DFT results

| formula | space group | method | plasma energy [eV] | root mean square (RMS) electron velocity on the Fermi surface [×10⁵ m/s] | ρ_0 × λ [×10⁻¹⁶ Ω m²] | minimum plasma frequency [eV] | highest plasma frequency ω_p in any direction [eV] | product of resistivity and electron mean free path along the most favourable axis [×10⁻¹⁶ Ω m²] |
|---|---|---|---|---|---|---|---|---|
| In2Pt4ScY | P-6m2 | DFT (r2SCAN) | 4.56 | 5.23 | 13.9 | 3.93 | 4.85 | 12.4 |
| HfYP2 | R-3m | DFT (r2SCAN) | 5.24 | 7.82 | 14.7 | 5.15 | 5.28 | 14.5 |
| Rh2ScSi2 | I4/mmm | DFT (r2SCAN) | 4.37 | 5.22 | 14.8 | 3.75 | 5.40 | 10.3 |
| SnNbHfC | P6_3mc | DFT (r2SCAN) | 5.00 | 5.20 | 12.8 | 3.03 | 5.74 | 9.78 |
| Al4ZnCu3La2 | P-4m2 | DFT (r2SCAN) | 4.44 | 5.08 | 14.0 | 3.53 | 4.83 | 12.0 |
| Cu6Y2LaBa3O14 | Fmm2 | DFT (r2SCAN) | 1.74 | 5.14 | 84.1 | 0.19 | 3.00 | 28.4 |
| Mn2PrSi2 | I4/mmm | DFT (r2SCAN) | 2.47 | 2.65 | 21.8 | 2.24 | 2.87 | 16.7 |
| W3Nb2Ta4 | P-3m1 | DFT (r2SCAN) | 6.80 | 5.71 | 6.71 | 6.21 | 7.07 | 6.30 |
| Ag5PdMg2 | Pbam | DFT (r2SCAN) | 6.78 | 10.0 | 11.1 | 6.43 | 7.11 | 10.5 |
| GdFe4B | P6/mmm | DFT (r2SCAN) | 3.20 | 3.77 | 20.9 | 2.49 | 4.27 | 14.3 |
| Mo3Sc2Ge4 | Pnma | DFT (r2SCAN) | 1.33 | 1.85 | 55.5 | 0.93 | 1.66 | 38.0 |
| LaMgIn2 | Cmcm | DFT (r2SCAN) | 3.42 | 4.78 | 21.6 | 2.93 | 3.83 | 19.4 |